First-principles data

reaction AlH3(N(CH3)3)* → AlH2(N(CH3)3)* + H* on Ru(0001) precovered with 1.3 hfac per nm², 1.59 nm² cell, hfac: hexafluoroacetylacetonate; rev-vdW-DF2 (remark: this method missed its lab check on clean surfaces' barriers; it may split as it lands); activation barrier from the adsorbed reactant 0.08 eV
rearranged form of fluorinated wurtzite ZnO(10-10), with F, recoil ejection of F from the surface, kick 25° from the outward normal at a random open azimuth to the F atom, which has 2 F-Zn bonds to the surface and is outermost, 1.34 nm² cell at 0 K, one trajectory after a recoil of 6.659 eV; r2SCAN molecular dynamics; rise of the F (at 7.88 fs) 0.57 Å; rise of the F (at 15.56 fs) 1.03 Å; rise of the F (at 26.23 fs) 1.56 Å; rise of the F (at 39.03 fs) 2.05 Å; rise of the F (at 53.66 fs) 2.52 Å; rise of the F (at 71.94 fs) 3.03 Å
4H-carborundum (space group P6_3mc, hexagonal), (Ti_Si–S_C) defect complex, 4H polytype, charge +2, on the C site with 4 Si at 1.89 Å and the Si site with 4 C at 1.88 to 1.89 Å; r2SCAN; Bader charge of C (mean over 3 atoms 2.3 Å from the defect's centre) -2.46 e; Bader charge of Si (mean over 3 atoms 2.9 Å from the defect's centre) 2.71 e; Bader charge of C (mean over 4 atoms 3.4 Å from the defect's centre) -2.73 e; Bader charge of C (one atom 3.5 Å from the defect's centre) -2.62 e; Bader charge of Si (mean over 3 atoms 3.6 Å from the defect's centre) 2.70 e; Bader charge of C (mean over 3 atoms 4.3 Å from the defect's centre) -2.72 e
interstitial Cl in amorphous Ga-Zn oxide (Ga:Zn = 1:1), mean over sites; DD-PBE0 + transition-state theory with r2SCAN prefactors (remark: a learned potential made the glass; not checked against measurements; a lower hop is often missed; one hop doesn't show how mobile it is); log10 of the lowest-barrier hop's rate per second (charge -1, Cl moves to another place, at 100 °C) -5.5; log10 of the lowest-barrier hop's rate per second (charge -1, Cl moves to another place, at 250 °C) -0.3; log10 of the lowest-barrier hop's rate per second (charge -1, Cl moves to another place, at 400 °C) 2.6
face-centered cubic elemental silver, (V_Ag–In_Ag) defect complex, in the lowest form on its migration path; RPBE (remark: a rival form or path lies close; the same calculation in PBEsol missed its lab check); relaxation volume -0.6 Å³
O-site Cl dopant in amorphous InGaZnO (In/Ga/Zn = 1/1/2); HSE06 (remark: a learned potential made the glass; not checked against measurements; the sites that gave a value needn't be typical); standard deviation over sites of the reaction energy of filling the O vacancy (from ½Cl2, charge 0 when empty and +1 when filled, Fermi level at the conduction band minimum) 0.33 eV
α-cristobalite SiO2(101) with 4.9 single silanols per nm², reaction O-Sn(iPr)(NMe2)2* + H2O → O-Sn(iPr)(NMe2)(OH)* + HNMe2 (co-reactant's ligand exchange; following O-H* + Sn(iPr)(NMe2)3 → O-Sn(iPr)(NMe2)2* + HNMe2; the grafted Sn is bonded to one O of the surface), 1.63 nm² cell; transition-state theory on HSE06-D3(BJ)//r2SCAN+rVV10 with a CCSD(T) cluster correction (remark: r2SCAN+rVV10 missed its lab check on barriers; the products lie above the transition state); log10 of the rate of crossing the barrier in s⁻¹ (from the gas at 1 Torr, per free site, 300 °C) 4.6; log10 of the rate of crossing the barrier in s⁻¹ (from the gas at 1 Torr, per free site, 400 °C) 4.2; log10 of the rate constant of crossing the barrier in s⁻¹ (from the adsorbed state, 100 °C) 9.4; log10 of the rate constant of crossing the barrier in s⁻¹ (from the adsorbed state, 200 °C) 10.0; log10 of the rate constant of crossing the barrier in s⁻¹ (from the adsorbed state, 300 °C) 10.4; log10 of the rate constant of crossing the barrier in s⁻¹ (from the adsorbed state, 400 °C) 10.7
monoclinic ZrO2 (space group P21/c), Si on Zr's site next to Si on Zr's site, charge 0; r2SCAN; Bader charge of O (one atom 2.8 Å from the defect's centre) -1.41 e; Bader charge of O (one atom 2.9 Å from the defect's centre) -1.49 e; Bader charge of Zr (one atom 3.1 Å from the defect's centre) 2.65 e; Bader charge of O (one atom 3.4 Å from the defect's centre) -1.44 e; Bader charge of O (one atom 3.5 Å from the defect's centre) -1.28 e; Bader charge of O (one atom 3.9 Å from the defect's centre) -1.28 e
breaking of the Si–O bond of Si(OH)2–O by H3PO4 accompanied by H3O⁺ in aqueous solution, in the Si(OH)2O(SiH2O)2 ring representing strained SiO2, 3 further explicit waters, etchant at 1 mol/L, its parts already together, associative path; ωB97M-V/SMD//B3LYP-D4 (remark: this method missed its lab check); Gibbs energy barrier at 25 °C (largest rise from the reactants or any minimum reached first) 71.6 kJ/mol; log10 of the Eyring rate per bond in s⁻¹ (25 °C, 1 mol/L of preassociated etchant) 0.3
a single Ir adatom at a B step (with a triangular microfacet) of Hf(0001); transition-state theory on PBEsol (remark: the same calculation in r2SCAN+rVV10 missed its lab check on barriers; the adatom is metastable, as it's lower once it enters or rearranges the surface); rate per path of descending the step by a hop (25 °C) 2.5e-23 s⁻¹; rate per path of descending the step by a hop (100 °C) 2.7e-16 s⁻¹; rate per path of descending the step by a hop (250 °C) 2.8e-08 s⁻¹; rate per path of descending the step by a hop (400 °C) 0.00077 s⁻¹
amorphous Al2SiO5, reaction Si-O + HCl → Si-Cl + H-O of one molecule with one Si-O bond, at one 1.63 Å bond picked as typical, with the attacked Si bonded to 4 O, and the leaving O to 2 Si at an angle of 137° to the bond; transition-state theory on r2SCAN+rVV10 (remark: not checked against measurements; a learned potential made the glass; other bonds change too; the search is unsure in glasses with a metal; no tunnelling or back reaction); log10 of the rate constant in s⁻¹ (once the molecule is beside the bond, 400 °C) 0.6; log10 of the rate constant in s⁻¹ (once the molecule is beside the bond, 900 °C) 5.4
protolytic cleavage of a ligand from NbBr5 by (CH3)3CNH2 yielding Nb((CH3)3CNH)Br4 and HBr in the gas phase; ωB97M-V//ωB97X-D3(BJ) (remark: this method missed its lab check on transition metals' reaction enthalpies); reaction enthalpy at 298 K -0.5 kJ/mol; Gibbs energy of reaction at 100 °C and 1 bar 6.0 kJ/mol; Gibbs energy of reaction at 200 °C and 1 bar 8.1 kJ/mol; Gibbs energy of reaction at 300 °C and 1 bar 10.2 kJ/mol; Gibbs energy of reaction at 400 °C and 1 bar 12.2 kJ/mol
SiO2/4H-SiC (polar faces), added F atom (bonded to 1 Si at 1.60 Å; 1.1 Å into the amorphous SiO2 from the interface at the Si face (0001) of 4H-SiC) at an O vacancy with added F (charge 0; spin moment 1 μB; 1.0 Å into the amorphous SiO2 from the interface at the Si face (0001) of 4H-SiC) in a stack; HSE06 ΔSCF (remark: atoms' shifts narrowly missed their lab check; one small model of the interface; the mean of any spin-split line); core-level F 1s binding energy (from the valence band maximum of 4H-SiC, calibrated to one measured line) 685.40 eV
splitting of surface-bound NO into adsorbed nitrogen and oxygen atoms on Al/Ru-terminated RuAl(110); harmonic transition-state theory on optB88-vdW//rev-vdW-DF2 (remark: the same calculation in rev-vdW-DF2 missed its lab check on barriers); log10 of the forward rate constant in s⁻¹ (200 °C) 10.7; log10 of the forward rate constant in s⁻¹ (300 °C) 10.9; log10 of the forward rate constant in s⁻¹ (400 °C) 11.1; log10 of the backward rate constant in s⁻¹ (300 °C, per site at unit coverages) -8.0
reaction Rh(acac)(cod)* + O* → Rh(cyclo[CCH2CH2CHCHCH2CH2CH])(acac)* + OH* on Rh(211) precovered with 7.9 O per nm², 1.78 nm² cell, acac: acetylacetonate, cod: 1,5-cyclooctadiene; harmonic transition-state theory on r2SCAN+rVV10//rev-vdW-DF2 (remark: the same calculation in rev-vdW-DF2 missed its lab check on clean surfaces' barriers; the surface itself rearranges; the layer rearranges into a higher form than its reference, and a lower one may exist; the barrier may be too high, as the path starts above the reactants' lowest state; the slab's lower magnetic state isn't used; may be too fast, as any rise to the separated fragments isn't counted); log10 of the forward rate constant in s⁻¹ (200 °C, per site at unit coverages) -7.3; log10 of the forward rate constant in s⁻¹ (300 °C, per site at unit coverages) -3.7; log10 of the forward rate constant in s⁻¹ (400 °C, per site at unit coverages) -1.2
surface step Si3H8* → SiH3SiHSiH3* + H* on the Ni termination of δ-Ni2Si(100) (cell axes b < a < c) covered beforehand with 5.7 CO per nm², 1.05 nm² cell; RPBE//rev-vdW-DF2 (remark: the layer rearranges into a higher form than its reference, and a lower one may exist; it may split as it lands); activation barrier from the adsorbed reactant 0.66 eV